Calculated properties

Q: What does DFT (PBEsol) give for NiZr6Si5 (P-1, no. 2) (long dopant–dopant distance)?
A: The electronic density of states near the Fermi level (within about 0.4 eV) is 0.562 states/eV per atom.

Q: What does DFT-LDA give for an yttrium-for-lanthanum substitution in Pd7La (Fm-3m, no. 225) (substitution level 1/4)?
A: The electronic density of states near the Fermi level (within about 0.4 eV) is 1.111 states/eV per atom.

Task: estimate the DFT (PBEsol) result for MoHf3C2N2 (C2, no. 5).
Answer: electronic density of states near the Fermi level (within about 0.4 eV) 0.325 states/eV per atom

Q: What does hybrid DFT (HSE06) give for a neutral platinum-site vacancy (5-fold site) in Pt3ZrCa2Ge4 (P-4m2, no. 115) (30-atom supercell)?
A: The electronic density of states near the Fermi level (within about 0.4 eV) is 0.354 states/eV per atom.